Calculated properties

MgNa$_2$Se$_4$Sn (space group I-4) | r2SCAN+D3(BJ)-ATM | calculated electronic band gap: 2.25 eV
RbCdSbBr3Cl3 (space group P1) | optB88-vdW | calculated electronic band gap: 3.14 eV
CaCdAsH (space group P63mc) | GAM | calculated electronic band gap: 1.09 eV
Cu2OSe (space group Cc) | HSE06 (remark: doubtful: a missing or small moment may come from starting with too little spin, or none) | calculated electronic band gap: 0.00 eV
AuSn$_2$ (space group R-3m), applied [11-20]–[0001] shear of +1.5% | HSE06 | calculated electronic band gap: 0.00 eV; vs observed: unstrained AuSn2 (Pbca): band gap 0 eV (a metal, no gap)
BaCaO9Sr2Ta2 (space group P-3m1, #164) | HSE06 | calculated electronic band gap: 4.78 eV
AgAl$_4$Au$_4$Sr$_2$Zn (space group C2/m), at 0.5 GPa | HSE06 | calculated electronic band gap: 0.00 eV
BCdCl$_2$O$_3$RbZn (space group R3) | GW (G0W0 from r2SCAN) | calculated electronic band gap: 5.59 eV
Se$_5$Sn$_3$Te (space group R3), ε$_{biax}$ = +1.5% in the (0001) plane | DD-r2SCANH | calculated electronic band gap: 0.86 eV
In3Al2P2Sb3 (space group R3m) | PBEsol | calculated electronic band gap: 0.00 eV
Ge$_3$MoSiW (space group Cm), under uniaxial strain of +0.5% in the [100] direction | HSEsol | calculated electronic band gap: 0.00 eV
O$_4$Sc$_5$Y$_3$ (space group C2) | HSE06 | calculated electronic band gap: 0.00 eV